At the r²SCAN+rVV10 with HSE06 band edges level, the KBr (110)/Ca2SnO4 (101) interface shows a band offset VBM(KBr) − VBM(Ca2SnO4) of -0.240 eV and a band offset CBM(KBr) − CBM(Ca2SnO4) of 0.801 eV.
According to r²SCAN+rVV10 with HSE06 band edges, the BaF2 (110)/AgAlS2 (101) interface has a band offset VBM(BaF2) − VBM(AgAlS2) of -3.29 eV and a band offset CBM(BaF2) − CBM(AgAlS2) of 2.36 eV.
At the r²SCAN+rVV10 with HSE06 band edges level, the MgWO4 (010)/SnO2 (100) interface, coincidence cell 2 shows a band offset VBM(MgWO4) − VBM(SnO2) of -0.138 eV and a band offset CBM(MgWO4) − CBM(SnO2) of 1.82 eV.
According to r²SCAN+rVV10 with HSE06 band edges, the LiH (100)/orthorhombic BaTiO3 (100) interface has a band offset VBM(LiH) − VBM(BaTiO3) of 1.89 eV and a band offset CBM(LiH) − CBM(BaTiO3) of 2.33 eV.
At the r²SCAN+rVV10 with HSE06 band edges level, the SrHfO3 (001)/AlGaAs2 (100) [zincblende (110)] interface shows a band offset VBM(SrHfO3) − VBM(AlGaAs2) of -3.56 eV and a band offset CBM(SrHfO3) − CBM(AlGaAs2) of 0.436 eV.
At the r²SCAN+rVV10 with HSE06 band edges level, Fm-3m CdF2(110) on P42/mnm ZnF2(100), fit 3 shows a band offset VBM(CdF2) − VBM(ZnF2) of -0.855 eV and a band offset CBM(CdF2) − CBM(ZnF2) of -1.78 eV.
According to r²SCAN+rVV10 with HSE06 band edges, the BaS3 (001)/CaSc2O4 (001) interface has a band offset VBM(BaS3) − VBM(CaSc2O4) of 1.32 eV and a band offset CBM(BaS3) − CBM(CaSc2O4) of -1.42 eV.
According to r²SCAN+rVV10 with HSE06 band edges, the MgO2H2 (0001)/trigonal SiO2 (10-10) interface has a band offset VBM(MgO2H2) − VBM(SiO2) of -0.105 eV and a band offset CBM(MgO2H2) − CBM(SiO2) of -1.43 eV.
According to r²SCAN+rVV10 with HSE06 band edges, the CdBr2 (0001) [4H polytype]/MnTe (0001) interface, coincidence cell 2 has a band offset VBM(CdBr2) − VBM(MnTe) of -2.37 eV and a band offset CBM(CdBr2) − CBM(MnTe) of 0.448 eV.
At the r²SCAN+rVV10 with HSE06 band edges level, the WS2 (0001)/B6O (0001) interface shows a band offset VBM(WS2) − VBM(B6O) of 2.07 eV and a band offset CBM(WS2) − CBM(B6O) of 0.772 eV.
According to r²SCAN+rVV10 with HSE06 band edges, the SiO2 (101) (I-42d)/TeO2 (101) interface has a band offset VBM(SiO2) − VBM(TeO2) of -2.28 eV and a band offset CBM(SiO2) − CBM(TeO2) of 1.42 eV.
According to r²SCAN+rVV10 with HSE06 band edges, the MgCl2 (0001)/BaTe3 (101) interface has a band offset VBM(MgCl2) − VBM(BaTe3) of -4.06 eV and a band offset CBM(MgCl2) − CBM(BaTe3) of 1.56 eV.